Simulation summary

Crystal; Symmetry; System; Method; Remark; Result
AlN with dual cation substitution by Zn (8.33%) and Hf (8.33%) in the layered-hexagonal (h-BN-type) phase, layers held planar; -; clamped to the wurtzite phase's (0001) plane at +2% biaxial strain, one quasi-random Al40Zn4Hf4N48 cell; DFT-LDA; not checked against measurements; "lattice constant a 3.206 Å; lattice constant c 4.370 Å"
bare Al(111); -; reaction SiH4 → SiH3* + H* (dissociative adsorption), 1.10 nm² cell; r²SCAN+rVV10; "this method missed its lab check on barriers; a barrierless path may exist; a higher saddle may lie on the way"; "activation barrier (from the adsorbed state) 0.68 eV; transition-state energy (relative to the separated reactants) 0.50 eV; reverse barrier 0.32 eV; overall barrier (largest rise from any state to a later one) 0.68 eV"
cobalt; P63/mmc; (0001) cleavage with Ca replacing Co atoms at the fracture plane, 4.78 Ca per nm² or 1 per 4 primitive cells of the plane, neutral cell, cut between atomic planes 1.98 Å apart, with Ca in the crystal before cleaving; DFT (PBEsol); -; "Bader charge of Ca 0.94 e; shortest Ca-Co distance 2.457 Å; magnetic moment of Ca 0.16 μB; expansion normal to the sheet 0.32 Å"
zinc-blende boron nitride; -; Si_{B}–V_{B}, charge -1, spin 1/2, about Cs symmetry, nucleus: N with 4 B at 1.56 to 1.58 Å, 2.43 Å from the atom with the most spin, mean of 2 alike; HSE06 hybrid DFT; -; net p spin on the atom (in its PAW sphere) 0.032 electrons
amorphous Ga-Zn oxide (Ga:Zn = 5:1); -; O atom (neighbours Ga at 1.83 Å (which has 4 O), Ga at 1.85 Å (4 O), Zn at 2.04 Å (4 O)), defect-free, quenched sample 2, 1 eV broadening, energy scale calibrated to ZnO's measured peak; r²SCAN with a full core hole; "such values missed their lab check; a learned potential made the glass"; "onset of the O K-edge absorption (where the cross-section reaches 0.25 Mb) 532.50 eV; centroid of the O K-edge absorption (over 528 to 548 eV) 538.81 eV; peak energy of the O K-edge absorption (1st of 2 peaks) 535.2 eV; peak energy of the O K-edge absorption (2nd of 2 peaks) 544.7 eV"
monoclinic zirconia; -; Cl_{O}–N_{O}, charge +1, spin 1/2, on the O site with 3 Zr at a mean 2.09 Å and the O site with 3 Zr at a mean 2.09 Å, about C1 symmetry, nucleus: Zr with 5 O at 2.05 to 2.19 Å, 1 N at 2.23 Å and 1 Cl at 2.45 Å, 2.23 Å from the atom with the most spin; r²SCAN on HSE06 geometries; "this charge is never the stable one; the isotropic part lacks core polarization; in a test radical the isotropic part was over 25% off the all-electron value"; axial ⁹¹Zr hyperfine coupling b (A∥ = a + 2b) 0.54 MHz
HZO; Pc; Ga_{Hf}–H_{i}, polar orthorhombic phase, Hf and Zr in alternate (001) planes, charge +1, spin 1/2, about C1 symmetry, nucleus: Zr with 7 O at 2.04 to 2.28 Å, 2.14 Å from the atom with the most spin; r²SCAN on HSE06 geometries; a lower, rearranged state exists; net spin on the atom (in its Voronoi cell) -0.008 electrons
C interstitial near the polar-face interfaces of SiO2 on 4H-SiC, model 3; -; 0.6 Å into the amorphous SiO2 from interface 2, the C face, (000-1), of 4H-SiC against SiO2, bonded to 1 C + 1 O at charge +2, bonded to 1 C + 1 H + 1 O + 1 Si at charge -2; TASK; "one site in one model; a metastable level in HSE06; includes a wider rearrangement of the stack; the defect moves or rebonds away from this site; a charge may be bound only by the small cell; the same calculation in HSE06 missed its lab check"; transition level above valence band of 4H-SiC (-1/-2) 2.74 eV
otherwise clean (110) surface of GaAs subjected to +3.0% strain in the surface plane; -; reaction CH3* + H* → CH4(g) (recombinative desorption) at two bonded surface atoms (Ga-CH3 and As-H), 1.44 nm² cell; r²SCAN+rVV10; -; "C-H distance at the transition state (a bond that the reaction forms) 1.57 Å; Ga-C distance at the transition state (a bond that the reaction breaks) 2.13 Å; As-H distance at the transition state (a bond that the reaction breaks) 1.84 Å; lower bound on the transition state's imaginary frequency 1161 cm-1"
bare bixbyite In2O3(111); -; recoil ejection of O from the surface, kick along the outward normal to the O atom, which has 4 O-In bonds to the surface and lies 1.36 Å below the highest atom, 1.78 nm² cell at 0 K; PBEsol on r²SCAN geometries; not checked against measurements; frozen-atom removal energy (to take neutral O far away with every atom frozen) 6.57 eV
SiF2N(CH3)2* dissociation to SiFN(CH3)2* and F* on NiSi(010) with mixed Ni/Si termination (indexed with b < a < c); -; -; rev-vdW-DF2; -; "Si-F distance in the transition state (breaking bond) 2.34 Å; magnitude of the transition state's imaginary frequency (rigid slab) 93 cm-1; net Bader charge on the adsorbate in the transition state -0.77 e; zero-point correction to the forward barrier -0.03 eV"
amorphous HfO2 on amorphous InGaZnO4; -; "O atom (bonded to 1 Ga at 1.84 Å and 2 In at 2.12 to 2.17 Å; 5.5 Å from the defect's centre; 3.4 Å into the amorphous InGaZnO4 from the other interface) at an O vacancy (charge 0; 6.5 Å into the amorphous InGaZnO4 from the interface) in a stack"; r²SCAN ΔSCF on HSE06 geometries; "atoms' shifts narrowly missed their lab check; one small model of the interface"; core-level O 1s binding-energy shift (relative to the mean line inside the amorphous InGaZnO4 without the defect) -0.04 eV
α-alumina; -; Tc_{Al}, in its lowest form at each charge; r2SCAN meta-GGA; not checked against measurements; "transition level above valence band (+1/0) 3.40 eV; pressure coefficient of the transition level's height above the valence band (+1/0) 3 meV/GPa; pressure coefficient of the transition level's depth below the conduction band (+1/0) 46 meV/GPa"
Cl loss from SiH2Cl2* to give SiH2Cl* and Cl* on the Si-terminated (10-12) facet of TaSi2 already carrying 7.9 Br adatoms per nm²; -; 1.53 nm² cell; optB88-vdW//rev-vdW-DF2; "not checked against measurements; the surface itself rearranges; an adsorbed state may be short-lived; it may split as it lands; the layer rearranges into a lower form than its reference; the layer rearranges into a higher form than its reference, and a lower one may exist; the layer has a lower arrangement that the search missed; may include a further rebuilding of the surface"; reaction energy (each species adsorbed separately) 0.82 eV
gas-phase reaction SiH2FI + HF → SiH2F2 + HI; -; -; transition-state theory with Eckart tunneling on ωB97M-V//ωB97X-D3(BJ); this method missed its lab check on rates; "log10 of the rate constant in cm³ molecule⁻¹ s⁻¹ (100 °C, high-pressure limit) -24.7; log10 of the rate constant in cm³ molecule⁻¹ s⁻¹ (200 °C, high-pressure limit) -22.2; log10 of the rate constant in cm³ molecule⁻¹ s⁻¹ (300 °C, high-pressure limit) -20.6; log10 of the rate constant in cm³ molecule⁻¹ s⁻¹ (400 °C, high-pressure limit) -19.4"
atomic H adsorbed on amorphous Si3N4 with 4.3 NH2 and 4.3 NH per nm²; -; coverage 0.86 per nm²; r²SCAN+rVV10; "not checked against measurements; a self-trapped state could be lower; one small patch, and a learned potential made the glass; the surface is metastable, as it has a lower form"; "adsorption energy (negative if bound) -0.40 eV; adsorption energy (against half a free H2 molecule) 1.94 eV"